## GaAs [P63mc, no. 186], Holt-type inversion domain boundary on (10-10)
HSE06 on r2SCAN geometries results
remark: not checked against measurements
fault energy per unit area: 461 mJ/m²

## InP [F-43m, no. 216], (111) extrinsic stacking fault
r2SCAN results
remark: not checked against measurements
fault energy per unit area: 19.0 mJ/m²
unrelaxed fault energy: 19.5 mJ/m²

## InAs [F-43m, no. 216], coherent (111) twin boundary, rotation twin, 3% tensile strain normal to the plane, including the work done against that constant stress
r2SCAN results
remark: not checked against measurements
fault energy per unit area: 11.8 mJ/m²

## ZnO [P63mc, no. 186], (0001) I2 intrinsic stacking fault, 2% biaxial compressive strain in the plane
HSE06 on r2SCAN geometries results
remark: not checked against measurements
fault energy per unit area: 58.3 mJ/m²

## SiC [P63mc, no. 186], (2,3) stacking fault on (0001), 6H, Zhdanov sequence along the outward normal of the Si face
LDA on r2SCAN geometries results
remark: not checked against measurements
fault energy per unit area: -1.0 mJ/m²